Calculated properties

Crystal	Theory	Remark	298 K reaction enthalpy [kJ mol⁻¹]
gas-phase ligand-exchange reaction SiBr2(CH3)2 + Al(CH3)3 → SiBr(CH3)3 + Al(CH3)2Br	CCSD(T)//ωB97X-D3(BJ)	not checked against measurements	-81.4